{"compound": "Pnnm NiSb2(010) on Pna21 MgGeN2(010)", "method": "r2SCAN+rVV10", "closest atomic contact across the interface [Å]": 2.11, "interface dipole barrier [eV]": 0.71}